First-principles data

| Compound | Case | Method | Remark | Initial-state Zn 1s core-level binding energy shift relative to the Zn average in the defect-free film [eV] | Initial-state ΔBE(Zn 1s) vs. the same atom without the defect [eV] |
|---|---|---|---|---|---|
| a-InGaZnO4 obtained at a quenching rate of 270 K ps⁻¹ | Zn atom (bonded to 3 O; to 4 O without the defect; 2.53 Å from the defect) at an O vacancy (charge 0; the missing O was bonded to 1 In, 1 Ga and 2 Zn; nearest metals Ga at 1.5 Å, In at 1.9 Å, Zn at 2.2 Å, Zn at 2.5 Å and In at 3.5 Å) | DFT (r2SCAN) | not checked against measurements; a learned potential made the glass; with the core hole its sign may differ | 0.96 | 0.63 |